Crystal, Space group, System, Theory, Remark, Result
Hf₃Zr₂S₅Te₅, "P3m1, #156", +0.5% biaxial strain in the (0001) plane, r2SCAN+D3(BJ), doubtful, density of states within about 0.4 eV of the Fermi energy 0.157 states/eV per atom
Ta₅NbV₂C₈, "P2/m, #10", +1.5% uniaxial strain along [100], DFT-r2SCAN, -, a 6.318 Å; lattice parameter b 3.110 Å; lattice constant c 8.780 Å; mass density 11.51 g/cm³; avg. NN distance r_NN 2.184 Å; shortest bond length from Nb to its first coordination sphere 2.204 Å